Simulation summary

Within HSE06 hybrid DFT, K migration by the interstitial mechanism in wurtzite AlN in P63mc (path: the lowest for long-range travel within one plane, charge +1) (remark: depends on the cell's size; a rival form or path lies close; not checked against measurements) is found to have a migration volume ΔVm = ∂Em/∂P of 4.4 Å³, a dE_m/dε for in-plane biaxial strain, (001) plane (ε > 0 in tension) of -281 meV/%, a lower limit over orientations of the slope of hopping barrier versus tensile strain, uniaxial loading along [100] of -105 meV/% and a max. dE_m/dε over orientations (uniaxial stress ∥ [100], tensile ε > 0) of -89 meV/%.
Within r2SCAN with semicore states, an O atom (bonded to 1 In, 1 Ga and 2 Zn at 1.84 to 2.33 Å) in a-In–Ga–Zn–O with cation ratio In:Ga:Zn = 2:1:2 (defect-free, melt-quenched sample 4) (remark: such values missed their lab check; a learned potential made the glass) is found to have a C_Q (e²qQ/h) of ¹⁷O of -3.90 MHz.
Within optB88-vdW//rev-vdW-DF2, Mo(CH2CHCH2)4* + O* -> Mo(CH2CHCH2)3* + CH2CH(CH2)O* on Mo (110) (remark: the same calculation in rev-vdW-DF2 missed its lab check; only an estimate, as no saddle converged) is found to have an activation energy relative to the separately adsorbed reactants of 2.21 eV.
CH3N(C)CH2CNCH* + O* -> CH3N(C)CH2CNC* + OH* on Ni (111) was studied in optB88-vdW//rev-vdW-DF2 (remark: not checked against measurements), where its ΔEr (each adsorbed species calculated separately) equals 0.00 eV.
An O atom (bonded to 1 In, 2 Ga and 1 Zn; to 2 Ga and 1 Zn without the defect; 3.46 Å from the defect) at interstitial H (charge -1; as a hydroxyl; nearest metals Ga at 2.4 Å, Ga at 2.6 Å, Zn at 2.9 Å, In at 2.9 Å and Zn at 3.0 Å) in amorphous InGaZnO4 was studied in r2SCAN meta-GGA (remark: not checked against measurements; a learned potential made the glass; it may ionize in a larger cell; metals trap two of the electrons, and in HSE06 such forms are almost never as stable as charge +1; includes a lasting rearrangement of the glass; without the cell's charged background, about 0.2 eV higher per unit of positive charge; with the core hole its sign may differ), where its O 1s XPS binding energy shift (initial-state approximation) referenced to the mean of all O sites in the defect-free film equals 0.49 eV and its initial-state O 1s core-level binding energy shift relative to the same atom in the defect-free structure equals 0.28 eV.
the gas-phase DEA channel CuCl(CO) + e⁻ → Cu(CO)⁻ (as loosely bound fragments) + Cl was studied in B2GP-PLYP-D3(BJ)//ωB97X-D3(BJ) (remark: not checked against measurements; a ground state's spin is unsure), where its thermodynamic energy threshold E_thr at 0 K equals 4.44 eV.
CH3 adsorbed on Al/Ni-terminated NiAl(110) was studied in rev-vdW-DF2 (remark: this method missed its lab check on binding energies), where its harmonic ΔG_ads at 200 °C, 10 Pa equals -0.46 eV, its harmonic ΔG_ads at 300 °C, 10 Pa equals -0.21 eV and its harmonic ΔG_ads at 400 °C, 10 Pa equals 0.03 eV.
Tricarbonyl(trimethylenemethane)ruthenium adsorbed on Ru(0001) (clean surface) (1.01 nm² periodic slab, gas held at 10 Pa) was studied in transition-state theory on r2SCAN+rVV10 (remark: the adsorbed molecule has a nearly broken bond), where its base-10 logarithm of the equilibrium fractional coverage of the intact adsorbate at 250 °C, without reactions equals 0.0.
Within r2SCAN+rVV10, Si dangling bond back-bonded to two Si and one O near the interface of the HfO2/SiO2/Si(001) stack (0.6 Å into the Si from interface 1, the upper (001) face of Si against SiO2, total charge 0, reaction: Si• + H2S → Si-SH + H) (remark: one path at one site in one model; the released atom ends up bonded, not free; more than one step, with one saddle converged; not checked against measurements) is found to have a transition-state energy, ETS, with the bare neutral dangling bond and H2S in the gas phase as the energy zero of 0.64 eV.
A free-standing 0.8 nm diameter [100] nanowire of CuAl2 (copper dialuminide) in I4/mcm (Al14Cu7 per period, 21 atoms in total) was studied in r2SCAN meta-GGA (remark: not checked against measurements), where its energy per atom relative to the bulk crystal at 0 K equals 0.641 eV/atom and its excess energy normalized by the nominal surface area at 0 K equals 1.43 J m⁻².
Within ωB97M-V//ωB97X-D3(BJ), the gas-phase dissociative electron attachment e⁻ + TaF4(NCO) → TaF3(NCO) + F⁻ (remark: not checked against measurements) is found to have a thermodynamic energy threshold E_thr at 0 K of 2.58 eV.
Within HSE06 hybrid DFT, an Ag substitutional in Si (silicon) (N↑ − N↓ equivalent to 1 μB at q = 0 and 2 μB at q = -1) (remark: the spin is unsure; such values missed their lab check) is found to have a spectral width of the emission at T = 0 K (e⁻ capture, initial q = 0) of 0.06 eV and a full width at half maximum of the emission band at 0 K for hole capture at charge -1 of 0.06 eV.